RPBE + Boltzmann transport run on theta-CuGa₂ [No. 123] (remark: the same calculation in r2SCAN missed its lab check) finished: a-axis phonon-limited resistivity at 373 K = 10.8 μΩ cm, phonon-limited electrical resistivity along c at 373 K = 12.9 μΩ cm, direction-averaged phonon-limited resistivity at 373 K = 11.5 μΩ cm
rev-vdW-DF2//r2SCAN+rVV10 run on amorphous Si3N4 with 4.3 NH2 and 4.3 NH per nm², carrying the product of Ru(dmbd)(CO)3 → Ru(dmbd)(CO)2* + CO, reaction Ru(dmbd)(CO)2* + H2 → Ru(dmbd)(CO)(H2)* + CO (with the co-reactant's H-H bond parted), 1.16 nm² cell (remark: not checked against measurements; its edge-sharing tetrahedra may be unusually reactive; one patch of a glass that a learned potential made; the slab has a lower form) finished: reaction energy before product desorption, relative to the separated reactants = 1.33 eV, E(separated products) − E(separated reactants) = 1.38 eV, reaction energy for desorption of the gaseous product = 0.05 eV
harmonic transition-state theory on r2SCAN+rVV10//rev-vdW-DF2 run on surface step CH₃CH(C)NCHCNC(CH₂)CH₂* + O* → CH₃CH(C)NCHCNC(CH)CH₂* + OH* on the (111) face of nickel (remark: the same calculation in rev-vdW-DF2 missed its lab check on barriers; its magnetic state may differ from rev-vdW-DF2's) finished: log10(kf/s⁻¹) at 200 °C, per site at unit coverages = -1.3, log10(kf/s⁻¹) at 300 °C, per site at unit coverages = 1.3, log10(kf/s⁻¹) at 400 °C, per site at unit coverages = 3.1, lg(k_rev/s⁻¹) at 300 °C, site-normalised, unit coverages = 5.5
DFT (PBEsol) run on perovskite SrTiO₃ supercell of 4 formula units with 2 Sr replaced by La and another 1 Sr removed, lowest arrangement found, stress-free, space group Amm2, pseudocubic axes a ≤ b ≤ c (remark: not checked against measurements; omits the quantum motion that keeps real SrTiO3 non-polar; includes local shifts around the defects) finished: mean Ti polar displacement ⟨ua⟩ = 0.000 Å, site-averaged Ti polar displacement δb = 0.054 Å, average polar shift of Ti in the c direction = 0.000 Å